{"formula": "SnMnAgTlI6", "sg": "R3", "xc": "MS2", "theoretical band gap [eV]": 1.72}
{"formula": "TaFeLaBaO6", "sg": "I-4", "xc": "MS2", "density of states N(E) averaged over approximately EF ± 0.2 eV [states/eV per atom]": 0.367, "spin polarization around the Fermi energy [%]": -100, "largest atomic spin magnetic moment [μ_B]": 3.649}
{"formula": "AgTiB", "sg": "P-3m1", "xc": "GAM", "density of states N(E) averaged over approximately EF ± 0.2 eV [states/eV per atom]": 0.565}
{"formula": "VTiGe", "sg": "I4/mmm", "xc": "r²SCAN-L", "theoretical band gap [eV]": 0.00}
{"formula": "Pb3Sn2Se3Te2", "sg": "R-3m", "xc": "DFT-HSE06", "remark": "doubtful: it includes the strain energy of another functional's geometry", "formation energy from the elements [eV per atom]": -0.45}
{"formula": "Ga2Al2N3P", "sg": "R3m", "case": "+1% biaxial strain in the (0001) plane, other dimensions held", "xc": "SG4", "density of states N(E) averaged over approximately EF ± 0.2 eV [states/eV per atom]": 0.086}
{"formula": "MnTi2Se3S3", "sg": "Cm", "xc": "r²SCAN+rVV10", "magnetization M [μB/atom]": 0.34}
{"formula": "Li4SiGeS6", "sg": "Cm", "case": "-1.5% (001) biaxial strain", "xc": "DFT-PBEsol", "theoretical minimum direct band gap [eV]": 1.281}
{"formula": "Zn5MgS4Se2", "sg": "P3m1", "case": "P = 2 GPa", "xc": "evGW0@PBEsol", "theoretical band gap [eV]": 3.00}
{"formula": "Mg2Sb2O7", "sg": "P-1", "xc": "DFT-r2SCAN", "remark": "doubtful", "theoretical band gap [eV]": 2.91}
{"formula": "In2Al2BP5", "sg": "Cm", "case": "+2.4% biaxial strain in the (010) plane, other dimensions held", "xc": "r²SCAN+D4", "theoretical minimum direct band gap [eV]": 1.061}
{"formula": "In2Sc2N3F3", "sg": "C2", "xc": "PBEsol0", "theoretical minimum direct band gap [eV]": 3.792, "median energy of optical transitions [eV]": 7.717}
{"formula": "CdPb4S2Se3", "sg": "R-3m", "xc": "PET-OMat-S (machine-learned potential)", "incompressibility [GPa]": 49}
{"formula": "TiPdNi4", "sg": "F-43m", "case": "+2.4% uniaxial strain along [001]", "xc": "WC", "density of states N(E) averaged over approximately EF ± 0.2 eV [states/eV per atom]": 1.090}
{"formula": "GaPtMo", "sg": "Cmmm", "xc": "DFT-r2SCAN", "density of states N(E) averaged over approximately EF ± 0.2 eV [states/eV per atom]": 0.526}
{"formula": "neon", "sg": "Fm-3m", "xc": "HSE03", "remark": "doubtful", "directional harmonic mean hole mass ⟨1/mh*⟩⁻¹ [m_0]": 5.632}
{"formula": "ZnAt2", "sg": "P63mc", "xc": "r²SCAN+rVV10", "average volume per atom [Å³ per atom]": 34.8}
{"formula": "Rb2MnFeC6N6", "sg": "Fm-3m", "case": "+1% uniaxial strain along [111]", "xc": "DFT-HSE06", "remark": "doubtful", "theoretical band gap [eV]": 2.40}
{"formula": "RuCr3Ta2", "sg": "R-3m", "xc": "PET-OMat-S (machine-learned potential)", "remark": "without LO-TO splitting", "ω_max(Γ) [cm^-1]": 356}
{"formula": "RbBrCl2", "sg": "R-3m", "case": "-1% (0001) biaxial strain", "xc": "DFT-PBEsol", "average volume per atom [Å³ per atom]": 28.9}
{"formula": "Cd4S2SeTe", "sg": "P3m1", "case": "uniaxially strained by -1% along [0001]", "xc": "DFT (LDA)", "strain energy per atom [meV per atom]": 0.538, "stress along the uniaxial loading direction (positive for tension) [GPa]": -0.624}
{"formula": "VAu2BaSe4", "sg": "I222", "case": "spin polarization neglected", "xc": "DFT-HSE06", "theoretical band gap [eV]": 0.00}
{"formula": "AlFeMn2Ta2", "sg": "Cmcm", "xc": "DFT-PBEsol", "density of states N(E) averaged over approximately EF ± 0.4 eV [states/eV per atom]": 0.898, "spin polarization around the Fermi energy [%]": 36.78, "G_VRH [GPa]": 116.6, "polycrystalline Young's modulus (Hill) [GPa]": 299.8, "largest atomic spin magnetic moment [μ_B]": 1.492, "ν (Hill average)": 0.285}
{"formula": "In4Pt3IrSr2", "sg": "P-4m2", "case": "constrained to the Sr2IrPt3Al4 lattice", "xc": "DFT-r2SCAN", "mean NN distance [Å]": 2.658, "average In-site bond length (first coordination sphere) [Å]": 2.547}